o-hafnium dioxide (space group Pca21, no. 29), (Sc_Hf–Zr_Hf) defect complex, charge 0, spin 1/2, about C1 symmetry, nucleus: Zr with 7 O at 2.02 to 2.29 Å, part of the defect, 3.73 Å from the atom with the most spin
functional: HSE06 hybrid DFT
remark: the isotropic part is numerically unsure by about 3 MHz; the electron may be partly the host's own; the isotropic part lacks core polarization
smallest-magnitude principal value of the ⁹¹Zr hyperfine tensor: 0.40 MHz
zirconium-91 principal hyperfine coupling (intermediate in magnitude): 0.79 MHz
⁹¹Zr hyperfine interaction tensor eigenvalue of greatest magnitude: 0.89 MHz

H-terminated 4H-SiC(0001) (one H per surface Si atom), etch step (*C)SiH3 + H(g) → *C• + SiH4(g) (H• breaking the last Si-C back bond, from the Si side; once the site has reacted with 2 H2), supercell cross-section 0.98 nm²
functional: HSE06-D3(BJ)//r2SCAN+rVV10
remark: may include the relief of strain in an etched pit; on the hexagonally stacked one of this polytype's two terraces
theoretical post-step slab gap (thin slab, incl. surface states, free of gaseous products): 2.13 eV
E_HOMO − E_vac of the slab (after the step, any gaseous product desorbed): -6.39 eV
slab LUMO energy vs. vacuum after reaction, with any gas-phase product removed: -4.26 eV

Si-for-C substitution in the near-interface region of the SiO2/4H-SiC(1-100) stack, 4H-SiC side of interface 1, depth 0.7 Å, site with 4 Si neighbors
functional: HISS
remark: one site in one model; includes a wider rearrangement of the stack; a charge may be bound only by the small cell; the same calculation in HSE06 missed its lab check
+1/0 trap level above the valence band edge of 4H-SiC: 0.91 eV

In-Ga-O in the amorphous phase (In:Ga at. ratio 2:1), In atom (bonded to 6 O; 3.26 Å from the defect) at an O vacancy holding one H (charge +1; as H on metal; the missing O was bonded to 1 In and 2 Ga; nearest metals Ga at 1.8 Å, Ga at 2.0 Å, In at 2.6 Å, In at 3.3 Å and In at 3.3 Å)
functional: HSE06 on r2SCAN geometries
remark: such values missed their lab check, which had only other elements; a learned potential made the glass
¹¹⁵In nuclear quadrupole coupling constant (C_Q): -177 MHz

α-aluminium oxide, (C_O–Ca_Al) defect complex, charge 0, spin 1/2, about C1 symmetry, nucleus: Al with 5 O at 1.77 to 2.20 Å and 1 C at 1.94 Å, 1.94 Å from the atom with the most spin
functional: HSE06 hybrid DFT
remark: this charge is never the stable one
²⁷Al quadrupolar coupling constant: -8.75 MHz
asymmetry of the EFG tensor: 0.89
net spin within the atom's Voronoi cell: 0.043 electrons
N_s↑ − N_s↓ in the atom's PAW sphere: 0.011 electrons
local p-channel spin population (PAW-sphere projection): 0.019 electrons
atomic d spin population ρ_d (PAW sphere): 0.011 electrons

NH2/NH-terminated β-Si3N4(0001) with 6.0 NH2 nm⁻² and 6.0 NH nm⁻², C atom (in a molecule with no bond to the surface; bonded to O and 3 C; C-O 1.43 Å, C-C 1.52 to 1.53 Å; one of 3 alike) of intact adsorbed Hf(OtBu)4, areal coverage of 0.67 per square nanometer
functional: HSE06 ΔSCF on r2SCAN+rVV10 geometries
remark: its lab check passed, but had no case like this
E_B(C 1s) (adsorbate-free surface E_vac = 0, calibrated to one experimental line): 291.17 eV

amorphous In-Zn oxide (In:Zn = 1:1), Zn atom (bonded to 4 O; 2.72 Å from the defect) at interstitial H (charge -1; as a hydroxyl; nearest metals Zn at 2.5 Å, Zn at 2.7 Å, In at 2.8 Å, In at 2.8 Å and In at 3.0 Å)
functional: HSE06 on r2SCAN geometries
remark: such values missed their lab check; a learned potential made the glass; it may ionize in a larger cell; metals trap two of the electrons, and in HSE06 such forms are almost never as stable as charge +1
⁶⁷Zn quadrupolar coupling constant C_Q: 10.2 MHz

ring fragment cyclo[C(CHCH)CHCHCHCH] on Ni/Si-terminated NiSi(010), axes b < a < c
functional: r2SCAN+rVV10//rev-vdW-DF2
remark: the same calculation in rev-vdW-DF2 missed its lab check
E_form using CH4 gas and H2 gas as references: 7.21 eV

monolayer of WS2, recoil ejection of S from the surface, kick 50° from the outward normal at a random open azimuth to the S atom, which has 3 S-W bonds to the surface and is outermost, 1.39 nm² cell at 0 K
functional: HSE06 on r2SCAN geometries
remark: not checked against measurements
neutral S removal energy at frozen geometry: 6.37 eV

Al2O3/In0.5Ga0.5As(001) stack (As-terminated substrate), O atom (bonded to 3 Al at 1.76 to 1.87 Å; 3.2 Å from the defect's centre; 5.0 Å into the amorphous Al2O3 from the interface) at an O vacancy (charge 0; 2.8 Å into the amorphous Al2O3 from the interface) in a stack
functional: PBEsol ΔSCF on HSE06 geometries
remark: atoms' shifts narrowly missed their lab check; one small model of the interface; the alloy is an ordered stand-in; not converged with the cell's size
oxygen 1s binding energy minus its average over the interior of the amorphous Al2O3 lacking the defect: -0.44 eV
initial-state part of ΔE_B(O 1s) w.r.t. the mean E_B of interior sites in amorphous Al2O3 with the defect absent: -0.34 eV

hexagonal boron nitride, (O_N–Si_B) defect complex, using measured cell parameters, net charge 0
functional: r2SCAN meta-GGA
remark: such values missed their lab check
initial-state contribution to the N 1s XPS binding-energy shift from the pristine crystal, averaged over 2 atoms 2.1 Å from the defect centre: -0.68 eV
initial-state contribution to the N 1s XPS binding-energy shift from the pristine crystal, averaged over 2 atoms 2.6 Å from the defect centre: 0.45 eV
initial-state contribution to the N 1s XPS binding-energy shift from the pristine crystal, averaged over 2 atoms 3.1 Å from the defect centre: 0.42 eV

Zr on Ti's site in amorphous Ru50Ti50, mean over sites
functional: RPBE on r2SCAN geometries
remark: the same calculation in r2SCAN missed its lab check; a learned potential made the glass; some hops don't start from their lowest state; only 1 site gave a value; sites were chosen for an easy hop of the host's atom
vacancy-assisted diffusion activation energy measured from the Ti self-diffusion value (difference of migration barriers, less the binding to the vacancy): -0.59 eV

monoclinic gallia, (Fe_Ga–Ge_Ga) defect complex, charge 0, spin 2, on the Ga site with 4 O at a mean 1.84 Å and the Ga site with 6 O at a mean 2.00 Å, about C1 symmetry, nucleus: O with 3 Ga at 1.85 to 2.06 Å and 1 Fe at 2.09 Å, 2.09 Å from the atom with the most spin, mean of 2 alike
functional: r2SCAN on HSE06 geometries
remark: in a test radical the isotropic part was over 25% off the all-electron value
isotropic ¹⁷O HFCC: -10.7 MHz
A_dip(¹⁷O) (A∥ = A_iso + 2A_dip): -2.01 MHz

CH3NCH2 adsorbed on an aluminum-terminated Al3Ti(110) slab precovered with 11.4 carbon atoms per nm², cell cross-section 1.4 nm^2
functional: r2SCAN+rVV10//rev-vdW-DF2
remark: the same calculation in rev-vdW-DF2 missed its lab check on clean surfaces; the surface itself rearranges; may include a further rebuilding of the surface
adsorbate binding energy (negative = attractive): -2.71 eV
ΔE_ads relative to the clean surface (positive = weaker adsorption): -1.28 eV

cubic diamond (carbon), In_C, spin-1/2 defect with charge 0 in a roughly C_3v configuration
functional: DD-PBE0 on HSE06 geometries
total carbon spin population: 0.92 electrons
total indium spin population: 0.08 electrons

gaseous Ta(OEt)4, name: tetraethoxotantalum
functional: binary-encounter-Bethe (BEB) theory on G0W0 levels//ωB97X-D3(BJ)
remark: not checked against measurements
total electron-impact ionization cross section Q_ion(50 eV): 34.2 Å²
total electron-impact ionization cross section Q_ion(70 eV): 36.6 Å²
total electron-impact ionization cross section Q_ion(100 eV): 36.0 Å²
total electron-impact ionization cross section Q_ion(200 eV): 29.0 Å²
total electron-impact ionization cross section Q_ion(500 eV): 17.3 Å²
total electron-impact ionization cross section Q_ion(1000 eV): 10.5 Å²

tetragonal dizinc stannate (space group P4122, no. 91), Cu_i
functional: HSE06 hybrid DFT
remark: a lower state may be missing; this method missed its lab check on levels
ZPL for capture of a valence-band hole (initial charge state +1): 1.90 eV
Franck–Condon shift for hole capture at charge +1: 1.47 eV
mean phonon energy E_ph for capture of a hole by the +1 charge state: 39 meV
classical activation energy for non-radiative capture of a hole by the defect with charge +1: 0.03 eV

C-type (bixbyite) Y2O3(111) without adsorbates, O atom (in CHO2; bonded to C, and to 2 Y of the surface) of reacted HCOOH (split into CHO2 (on Y) and H (on O)), areal coverage of 0.52 per square nanometer
functional: HSE06 ΔSCF on r2SCAN+rVV10 geometries
remark: its lab check passed, but had no case like this; other products may be lower
E_B(O 1s) (adsorbate-free surface E_vac = 0, calibrated to one experimental line): 537.04 eV
O 1s binding energy shift relative to the substrate peak: 3.29 eV

GaAs(100)-(2×2), ending in As-S pairs, recoil ejection of Ga from the surface, kick along the outward normal to the Ga atom, which has 3 Ga-As and 1 Ga-S bonds to the surface and lies 1.50 Å below the highest atom, 1.28 nm² cell at 0 K, one trajectory after a recoil of 9.38 eV
functional: r2SCAN molecular dynamics
rise in potential energy 94.31 fs into the simulation: 4.44 eV
rise in potential energy 111.55 fs into the simulation: 5.10 eV
rise in potential energy 130.16 fs into the simulation: 5.70 eV
rise in potential energy 150.33 fs into the simulation: 6.23 eV
rise in potential energy 172.22 fs into the simulation: 6.68 eV
rise in potential energy 195.6 fs into the simulation: 6.92 eV

IrH(CO)4 adsorbed on Ir(111) with a precoverage of 5.8 CO nm⁻², cell cross-section 1.03 nm^2
functional: optB88-vdW//rev-vdW-DF2
remark: the same calculation in rev-vdW-DF2 missed its lab check on clean surfaces; the layer rearranges into a higher form than its reference, and a lower one may exist; an adsorbed state may be short-lived; it may split as it lands
adsorbate binding energy (negative = attractive): -2.32 eV

zinc-blende gallium(III) phosphide, (V_P–H_i) defect complex, charge -1, Cs symmetry, local vibrational mode: the 2nd highest of 3, a bend or wag of H across its bond to Ga
functional: r2SCAN meta-GGA
H→D isotope shift of the defect's harmonic vibrational frequency: -153.3 cm^-1
ν(H)/ν(D) (harmonic, H → D at the defect): 1.339

Ga-Zn-O in the amorphous phase (Ga:Zn at. ratio 2:1), Zn atom (bonded to 4 O; 3.86 Å from the defect) at interstitial H (charge -1; as H on metal; nearest metals Ga at 1.5 Å, Ga at 3.3 Å, Zn at 3.3 Å, Ga at 3.3 Å and Ga at 3.4 Å)
functional: LAK on r2SCAN geometries
remark: such values missed their lab check; a learned potential made the glass; usually not the lowest form at this charge; includes a lasting rearrangement of the glass
⁶⁷Zn quadrupolar coupling constant C_Q: -9.2 MHz

tetragonal P4mm PbZr0.5Ti0.5O3(001) ferroelectric capacitor with Cr(001) electrodes under short-circuit boundary conditions, 17 cation planes thick, ending in PbO, ordered alloy, bcc Cr strained to fit the film, abrupt single-domain model
functional: r2SCAN+rVV10
remark: the same calculation in HSE06 missed its lab check; sensitive to spin; a band edge is near the Fermi level in r2SCAN+rVV10, so carriers may spill into the film; electrons in the film probably pin an interface's barrier
electron injection barrier at the electrode from which the polarization points away: 0.12 eV
conduction-band offset from the electrode Fermi level (P toward the interface): 0.33 eV
p-type SBH (polarization away from the interface): 2.69 eV
φ_Bp at the interface where P points from the film into the electrode: 2.48 eV

the reaction RhCl3* → RhCl2* + Cl* on Rh(111) precovered with 5.0 C2H5 per nm², 1.01 nm² cell
functional: optB88-vdW//rev-vdW-DF2
remark: the same calculation in rev-vdW-DF2 missed its lab check on clean surfaces' barriers; an adsorbed state may be short-lived; it may split as it lands; no saddle, and the path may rise further
maximum energy along the proposed reaction path, relative to the adsorbed reactant: 0.22 eV

Zn on Si's site near the interface of amorphous SiO2 on amorphous InGaZnO4, 0.8 Å into the amorphous SiO2 from interface 2, at a site bonded to 4 O
functional: TASK
remark: one site in one model; shallow levels aren't counted; includes a wider rearrangement of the stack
stable charge state at the VBM of amorphous InGaZnO4: 0.00 e
most stable charge state when E_F lies at the CBM of a-InGaZnO4: -2 e

bare amorphous InGaZnO4, reaction AlMe2(OiPr) → AlMe(OiPr)* + Me* (dissociative adsorption), 1.16 nm² cell
functional: transition-state theory on HSE06-D3(BJ)//r2SCAN+rVV10
remark: r2SCAN+rVV10 missed its lab check on barriers; a lower path may exist; one patch of a glass that a learned potential made
lg(k/s⁻¹) for passage over the barrier from the adsorbed state at 100 °C: 6.1
lg(k/s⁻¹) for passage over the barrier from the adsorbed state at 200 °C: 7.3
lg(k/s⁻¹) for passage over the barrier from the adsorbed state at 300 °C: 8.1
lg(k/s⁻¹) for passage over the barrier from the adsorbed state at 400 °C: 8.7

luzonite Ga3AlAs4 (space group P-43m, no. 215), Pd_i, atomically ordered alloy
functional: DD-RSH-CAM
remark: a lower state may be missing; this method missed its lab check on levels
zero-phonon line (ZPL) for electron capture at q = +1: 1.71 eV
reorganisation energy λ for electron capture by a centre of charge +1: 0.14 eV
average phonon energy ⟨ħω⟩ for electron trapping at a defect of charge +1: 30 meV
classical ΔE_b for nonradiative electron capture at charge +1: 4.51 eV
PL peak position for radiative electron capture by the +1 charge state: 1.58 eV
spectral width of the emission at room temperature (e⁻ capture, initial q = +1): 0.21 eV

adsorbate-free W(110), C atom (in CH2; bonded to 2 H, and to 3 W of the surface) of the adsorbed product of the step Me* → CH2* + H* (earlier: Me is adsorbed alone), areal coverage of 0.88 per square nanometer
functional: r2SCAN ΔSCF on r2SCAN+rVV10 geometries
remark: not checked against measurements; the product may have lower forms
shift in C 1s core ionisation energy (binding energy plus adsorbate-free surface work function) relative to carbon attached to 4 H in CH4 gas: -2.37 eV
C 1s binding-energy shift excluding final-state relaxation, with the pre-adsorption surface work function added (reference: C bonded to 4 H in gas-phase CH4): 2.36 eV
final-state (FS) term of the C 1s CLS (ref. C bound to 4 H in CH4 gas, adsorbate-free surface WF added): -4.73 eV

product complex of the gas-phase ligand exchange Ir(hfac)(CO)2 + Al(CH3)3 → Ir(CH3)(CO)2 + Al(hfac)(CH3)2, singlet; hfac: hexafluoroacetylacetonate
functional: ωB97X-D3(BJ)
length of the Ir–O bond that is cleaved in the reaction: 3.36 Å
Mayer bond index of the Ir-O bond that the reaction cleaves: 0.00
length of the Al–C bond that is cleaved in the reaction: 3.03 Å
Mayer bond index of the Al-C bond that the reaction cleaves: 0.12
distance between the Ir and C atoms that become bonded in the reaction: 2.11 Å
Mayer bond order (MBO) of the Ir–C bond created during the reaction: 0.83

amorphous In-Ga-Zn-O (In:Ga:Zn = 10:1:1), O atom (bonded to 3 In; 3.19 Å from the defect) at an O vacancy with one H 3.6 Å away (charge -1; as H on metal; the missing O was bonded to 3 In and 1 Zn; the metals nearest to the vacant site are In at 1.7 Å, In at 2.0 Å, In at 2.3 Å, In at 3.5 Å and In at 3.9 Å)
functional: LAK on r2SCAN geometries
remark: such values missed their lab check; a learned potential made the glass; it may ionize in a larger cell; metals trap two of the electrons, and in HSE06 such forms are almost never as stable as charge +1
¹⁷O quadrupole coupling constant (C_Q): -3.12 MHz

MoS2 (2H polytype, P63/mmc) containing 7.7×10²⁰ Re atoms per cm³ on 4.17% of its Mo lattice sites, bulk layered host at its undoped r2SCAN+rVV10 lattice constants, regularly spaced neutral dopants, without spin-orbit effects
functional: TASK on r2SCAN+rVV10 geometries
remark: the same calculation in HSE06 missed its lab check
optical mass for the same number of electrons added to the frozen bands of the undoped host: 0.750 mₑ
unscreened ħω_p (undoped host, rigid bands, same electron concentration): 1.19 eV

RhAl (space group Pm-3m), Re migration by the vacancy mechanism, on Rh's site, paired with a vacancy of Rh
functional: RPBE on r2SCAN geometries
remark: not checked against measurements
E_b(solute–vacancy), with E_b > 0 for attraction: -0.07 eV